Computed values

At the HSE03 level, the (11-20) surface of Pb4SnS2Te3 (space group R-3m) (8.8 Å film) shows an electron affinity of 3.53 eV.

At the DFT-PBE level, the (112̄0) face of GaInSb₂ (space group P3m1) (film thickness 9.1 Å) shows an electron affinity of 3.82 eV.

According to HSE06@PBE, the (112̄0) face of SnPbSTe (space group R3m) (film thickness 6.6 Å) has an electron affinity of 3.91 eV.

According to RPBE, a (001) film of HfO2 (about 8 Å thick, with W for the outermost Hf) has an electron affinity of 3.32 eV.